Simulation summary

transition-state theory on optB88-vdW//r2SCAN+rVV10 gives HfI4 adsorbed on a full inhibitor layer of acetylacetone (enol) (bound by Hacac + NH2* → C5H7O2* + NH3; 3.4 per nm²) on amorphous Si3N4 with 4.3 NH2 and 4.3 NH per nm² (1.16 nm² cell) (remark: not checked against measurements; one patch of a glass that a learned potential made; the slab has a lower form; with estimated vibrations) an activation energy of non-dissociative desorption at 250 °C (Arrhenius) of 1.50 eV, a log10 k_des (k_des in s⁻¹) for desorption of the intact molecule at 150 °C of 1.9, a log10 k_des (k_des in s⁻¹) for desorption of the intact molecule at 250 °C of 5.4 and a log10 k_des (k_des in s⁻¹) for desorption of the intact molecule at 350 °C of 7.7. transition-state theory on ωB97M-V//r2SCAN+rVV10 predicts that benzaldehyde adsorbed on amorphous HfO2 with 6.7 OH per nm² (1.19 nm² cell) (remark: not checked against measurements; one patch of a glass that a learned potential made) has an activation energy of non-dissociative desorption at 250 °C (Arrhenius) of 1.35 eV, a log10 k_des (k_des in s⁻¹) for desorption of the intact molecule at 150 °C of 1.9, a log10 k_des (k_des in s⁻¹) for desorption of the intact molecule at 250 °C of 5.0, a log10 k_des (k_des in s⁻¹) for desorption of the intact molecule at 350 °C of 7.1 and a log10 k_des (k_des in s⁻¹) for desorption of the intact molecule at 450 °C of 8.6. transition-state theory on optB88-vdW//r2SCAN+rVV10 predicts that RuO4 adsorbed on a full inhibitor layer of (dimethylamino)dimethyl(octyl)silane (bound by SiMe2(nOct)(NMe2) → SiC12H28N* + ½ H2; 1.3 per nm²), less one molecule per cell, on bare Cu(111) (1.48 nm² cell) (remark: not checked against measurements; with estimated vibrations) has an activation energy of non-dissociative desorption at 250 °C (Arrhenius) of 3.05 eV, a log10 k_des (k_des in s⁻¹) for desorption of the intact molecule at 150 °C of -19.3, a log10 k_des (k_des in s⁻¹) for desorption of the intact molecule at 250 °C of -12.3 and a log10 k_des (k_des in s⁻¹) for desorption of the intact molecule at 350 °C of -7.6. transition-state theory on rev-vdW-DF2//r2SCAN+rVV10 gives HfCl4 adsorbed on a full inhibitor layer of acetic acid (bound by AcOH + OH* → C2H3O2* + H2O; 3.4 per nm²) on amorphous WO3 with 4.1 OH per nm² (a model of tungsten's native oxide) (1.46 nm² cell) (remark: not checked against measurements; one patch of a glass that a learned potential made; with estimated vibrations) an activation energy of non-dissociative desorption at 250 °C (Arrhenius) of 1.09 eV, a log10 k_des (k_des in s⁻¹) for desorption of the intact molecule at 150 °C of 5.3, a log10 k_des (k_des in s⁻¹) for desorption of the intact molecule at 250 °C of 7.8 and a log10 k_des (k_des in s⁻¹) for desorption of the intact molecule at 350 °C of 9.5. transition-state theory on optB88-vdW//r2SCAN+rVV10 predicts that bis(ethylcyclopentadienyl)ruthenium adsorbed on a full inhibitor layer of (dimethylamino)trimethylsilane (bound by SiMe3(NMe2) → SiC5H14N* + ½ H2; 2.0 per nm²), less one molecule per cell, on bare W(110) surface (A = 1.48 nm² per cell) (remark: not checked against measurements; with estimated vibrations) has an activation energy of non-dissociative desorption at 250 °C (Arrhenius) of 1.55 eV, a log10 k_des (k_des in s⁻¹) for desorption of the intact molecule at 150 °C of 0.2, a log10 k_des (k_des in s⁻¹) for desorption of the intact molecule at 250 °C of 3.8 and a log10 k_des (k_des in s⁻¹) for desorption of the intact molecule at 350 °C of 6.1. transition-state theory on r2SCAN+rVV10 predicts that bis(ethylcyclopentadienyl)ruthenium adsorbed on a full inhibitor layer of acetic acid (bound by AcOH + OH* → C2H3O2* + H2O; 5.7 per nm²), less one molecule per cell, on wurtzite CoO(0001) with 5.7 bridging OH per nm² (a model of cobalt's native oxide) (1.40 nm² cell) (remark: not checked against measurements; with estimated vibrations) has an activation energy of non-dissociative desorption at 250 °C (Arrhenius) of 0.73 eV, a log10 of the prefactor of molecular desorption in s⁻¹ at 250 °C of 18.2, a log10 k_des (k_des in s⁻¹) for desorption of the intact molecule at 150 °C of 9.5, a log10 k_des (k_des in s⁻¹) for desorption of the intact molecule at 250 °C of 11.2 and a log10 k_des (k_des in s⁻¹) for desorption of the intact molecule at 350 °C of 12.3. transition-state theory on rev-vdW-DF2//r2SCAN+rVV10 gives MoO2Cl2 adsorbed on a full inhibitor layer of (dimethylamino)trimethylsilane (bound by SiMe3(NMe2) → SiC5H14N* + ½ H2; 1.9 per nm²) on bare Ru(0001) surface (A = 1.57 nm² per cell) (remark: not checked against measurements; it binds more strongly between the inhibitors; with estimated vibrations) an activation energy of non-dissociative desorption at 400 °C (Arrhenius) of 0.61 eV, a log10 k_des (k_des in s⁻¹) for desorption of the intact molecule at 250 °C of 11.5 and a log10 k_des (k_des in s⁻¹) for desorption of the intact molecule at 400 °C of 12.8. transition-state theory on optB88-vdW//r2SCAN+rVV10 gives B2H6 adsorbed on amorphous Si₂N₂O (1.7 NH₂/nm², 3.4 OH/nm², 3.4 NH/nm²) (A = 1.18 nm² per cell) (remark: not checked against measurements; one patch of a glass that a learned potential made; the slab has a lower form) an activation energy of non-dissociative desorption at 250 °C (Arrhenius) of 0.34 eV, a log10 k_des (k_des in s⁻¹) for desorption of the intact molecule at 150 °C of 10.8, a log10 k_des (k_des in s⁻¹) for desorption of the intact molecule at 250 °C of 11.6, a log10 k_des (k_des in s⁻¹) for desorption of the intact molecule at 350 °C of 12.1 and a log10 k_des (k_des in s⁻¹) for desorption of the intact molecule at 450 °C of 12.5. transition-state theory on rev-vdW-DF2//r2SCAN+rVV10 gives tetrakis(dimethylamido)hafnium adsorbed on a full inhibitor layer of 1,3-dimethylimidazol-2-ylidene (bound by IMe + H* → C5H9N2*; 0.7 per nm²) on amorphous SiO₂ with 4.1×10¹⁴ OH/cm² (A = 1.45 nm² per cell) (remark: not checked against measurements; one patch of a glass that a learned potential made; the slab has a lower form; with estimated vibrations) an activation energy of non-dissociative desorption at 250 °C (Arrhenius) of 1.02 eV, a log10 k_des (k_des in s⁻¹) for desorption of the intact molecule at 150 °C of 10.1 and a log10 k_des (k_des in s⁻¹) for desorption of the intact molecule at 250 °C of 12.4. transition-state theory on optB88-vdW//r2SCAN+rVV10 gives butylphosphonic acid adsorbed on amorphous Al2O3 with 7.2 OH per nm² (1.11 nm² cell) (remark: not checked against measurements; one patch of a glass that a learned potential made; the slab has a lower form) an activation energy of non-dissociative desorption at 250 °C (Arrhenius) of 2.59 eV, a log10 k_des (k_des in s⁻¹) for desorption of the intact molecule at 150 °C of -8.7, a log10 k_des (k_des in s⁻¹) for desorption of the intact molecule at 250 °C of -2.8, a log10 k_des (k_des in s⁻¹) for desorption of the intact molecule at 350 °C of 1.2 and a log10 k_des (k_des in s⁻¹) for desorption of the intact molecule at 450 °C of 4.1. transition-state theory on ωB97M-V//r2SCAN+rVV10 predicts that bis(cyclopentadienyl)ruthenium adsorbed on amorphous Ta2O5 with 4.7 OH per nm² (1.27 nm² cell) (remark: not checked against measurements; one patch of a glass that a learned potential made; the slab has a lower form) has an activation energy of non-dissociative desorption at 250 °C (Arrhenius) of 1.08 eV, a log10 k_des (k_des in s⁻¹) for desorption of the intact molecule at 150 °C of 3.9, a log10 k_des (k_des in s⁻¹) for desorption of the intact molecule at 250 °C of 6.3, a log10 k_des (k_des in s⁻¹) for desorption of the intact molecule at 350 °C of 8.0 and a log10 k_des (k_des in s⁻¹) for desorption of the intact molecule at 450 °C of 9.2. transition-state theory on r2SCAN+rVV10 predicts that trimethylaluminium adsorbed on O-covered TiN(111) (1 ML O in the sites the next N layer would occupy), 1/3 of the O carrying H (A = 0.93 nm² per cell) (remark: not checked against measurements) has an activation energy of non-dissociative desorption at 250 °C (Arrhenius) of 1.60 eV, a log10 of the prefactor of molecular desorption in s⁻¹ at 250 °C of 19.3, a log10 k_des (k_des in s⁻¹) for desorption of the intact molecule at 150 °C of 0.2, a log10 k_des (k_des in s⁻¹) for desorption of the intact molecule at 250 °C of 3.9, a log10 k_des (k_des in s⁻¹) for desorption of the intact molecule at 350 °C of 6.3 and a log10 k_des (k_des in s⁻¹) for desorption of the intact molecule at 450 °C of 8.1.